Q: What does rev-vdW-DF2//r2SCAN+rVV10 give for the reaction O-W(NtBu)2(NMe2)* + H → O-W(NtBu)2* + HNMe2 (ligand's removal by a hydrogen atom; following O-H* + W(NtBu)2(NMe2)2 → O-W(NtBu)2(NMe2)* + HNMe2; the grafted W is bonded to one O of the surface) on α-cristobalite SiO2(101) with a single-silanol density of 4.9 nm⁻² (A_cell = 1.63 nm²) (remark: not checked against measurements; the surface has already gained unpaired spins)?
A: The adsorption energy before reaction (negative if bound) is -0.93 eV.